First-principles data

| Crystal | Space group | Theory | Result | experiment |
|---|---|---|---|---|
| trigonal sodium bismuth gallium oxide (Na2Bi2Ga2O7) | P-3 | DFT-r2SCAN | density 5.79 g/cm3; energy above the lowest-energy combination of other phases 44 meV per atom; cohesive energy 4.20 eV/atom | - |
| Li3Cr2SiF12 | Fddd | r2SCAN+U | density 3.10 g/cm3; energy above the lowest-energy combination of other phases 78 meV per atom | - |
| monoclinic calcium metaborate (CaB2O4) | P21/c | DFT-r2SCAN | density 3.24 g/cm3; cohesive energy 6.61 eV/atom | CaB2O4 (calciborite, Pccn): density 2.88 g/cm³ |
| trigonal calcium zinc antimonide (CaZn2Sb2) | P-3m1 | DFT-r2SCAN | density 5.40 g/cm3; energy above the lowest-energy combination of other phases -51 meV per atom; cohesive energy 2.59 eV/atom | - |